Simulation summary

formula & space group & system & functional & remark & result \\
\hline
GaRhMn & Pnma & - & SevenNet-l3i5 (machine-learned potential) & not the ground state & E_form -0.40 eV per atom \\
PbSnTe2 & P4/mmm & -0.75% biaxial strain in the (001) plane & N12-SX & - & calculated lowest direct band-gap energy E_dir 0.340 eV \\
Ca3MgZn2N2Bi2 & Pm & - & DFT (LDA) & doubtful: it includes the strain energy of another functional's geometry & E_form -0.67 eV per atom \\
Y3PSb2 & P-3m1 & under biaxial strain of +1.5% in the (0001) plane, other dimensions fixed & rev-vdW-DF2 & - & N(E) within ~0.2 eV of E_F 0.162 states/eV per atom \\